## Mg2HfTiN4 in P2/m, +1.5% uniaxial strain along [001]
HSE06 results
unit cell dimension a: 5.351 Å
b-axis length: 3.081 Å
lattice constant c: 5.423 Å
ρ_calc: 6.544 g/cm³
average distance from each atom to its closest neighbor: 2.149 Å
shortest center-to-vertex distance in the Mg coordination polyhedron: 2.209 Å

## In2GaAlSb3P in Cm, monoclinic
r2SCAN+D3(BJ) results
remark: doubtful: the gap is so narrow that the bands may be inverted
hole effective mass (harmonic mean over directions): 0.091 m0

## Mo3W in Pm-3n, cubic, at the lattice parameters of Ta3W
r2SCAN+SOC results
remark: doubtful
mean density of states in a window of roughly ±0.2 eV centred on E_F: 0.471 states/eV per atom

## Ru3Ir in P-6m2, hexagonal
LDA results
average volume per atom: 13.2 Å³ per atom

## TiWN2 in I4_1/amd, tetragonal
MS1 results
enthalpy of formation: -0.69 eV/atom

## NiSi in P4/nmm, tetragonal
PBEsol+DMFT results
largest persistent d-electron local moment in the paramagnet: 0.029 Bohr magnetons
maximum equal-time d-shell moment: 0.968 Bohr magnetons
quasiparticle mass enhancement factor m*/m_b: 1.107

## HfZrSn2O8 in Immm, orthorhombic
r2SCAN+D3(BJ)-ATM results
enthalpy of formation: -2.82 eV/atom

## KRbMg3GeP4 in P2, monoclinic, uniaxial strain ε = +1.2% along [001]
HSE06 results
calculated smallest direct gap: 2.021 eV
energy difference ΔE with respect to the unstrained lattice: 0.274 meV/atom
axial stress under uniaxial loading (tensile positive): 0.279 GPa

## Sc3InGaN5 in Imm2, orthorhombic
HSE06 results
unit cell dimension a: 3.166 Å
b-axis length: 4.508 Å
lattice constant c: 15.67 Å
ρ_calc: 5.784 g/cm³
average distance from each atom to its closest neighbor: 2.189 Å
average distance d_avg from Sc to the 6 nearest atoms: 2.240 Å

## HgCaC4N4S4 in I-4
vdW-DF3-opt1 results
electron band mass: 1.54 m0

## MgCN2 in R-3m, rhombohedral
PET-MAD-S 1.6 (machine-learned potential) results
average volume per atom: 10.9 Å³ per atom

## In3Ga3AlSb7 in R3m, rhombohedral
r²SCAN results
average volume per atom: 31.6 Å³ per atom

## Zr4CN3 in Pm-3m, cubic
LDA results
mean density of states in a window of roughly ±0.2 eV centred on E_F: 0.281 states/eV per atom

## LiCaTeI in R3m, rhombohedral
PBEsol results
static relative permittivity: 6.2

## LiTaIrAl in F-43m, +4.5% biaxial strain in the (001) plane
LDA results
average volume per atom: 14.6 Å³ per atom

## SrMg2As2O8 in R-3, rhombohedral
PBEsol+D3(BJ) results
electron band mass: 0.40 m0